Computed values

compound & case & functional & remark & result \\
\hline
amorphous SiO2 with 4.1 OH per nm² & reaction [C2H3O2]* + CoCp(CO)2 → [C2H3O2]Co(C5H5)(CO)* + CO (CoCp(CO)2 = dicarbonyl(cyclopentadienyl)cobalt) at a full inhibitor layer of acetic acid (bound by AcOH + OH* → C2H3O2* + H2O; 3.4 per nm²), 1.45 nm² cell, gas at 10 Pa & transition-state theory on rev-vdW-DF2//r2SCAN+rVV10 & not checked against measurements; an unconfirmed saddle; one patch of a glass that a learned potential made; the slab has a lower form; with estimated vibrations & Arrhenius activation energy of the reaction from the adsorbed state (250 °C) 1.85 eV; log10 of the rate constant of the reaction from the adsorbed state in s⁻¹ (250 °C) -5.0; log10 of the reverse rate constant in s⁻¹ (250 °C) 11.8; log10 of the reaction probability per collision (250 °C) -18.5 \\
rutile SnO$_{2}$(110) with 4.7 nm⁻² terminal OH and 4.7 nm⁻² bridging OH & bis(cyclopentadienyl)ruthenium adsorbed, 1.29 nm² periodic slab model & transition-state theory on HSE06-D3(BJ)//r2SCAN+rVV10 & not checked against measurements; an electron probably moves on adsorption; sensitive to the slab's thickness & Arrhenius activation energy of molecular desorption (250 °C) 0.61 eV; log10 of the rate constant of molecular desorption in s⁻¹ (150 °C) 9.1; log10 of the rate constant of molecular desorption in s⁻¹ (250 °C) 10.5; log10 of the rate constant of molecular desorption in s⁻¹ (350 °C) 11.5; log10 of the rate constant of molecular desorption in s⁻¹ (450 °C) 12.1 \\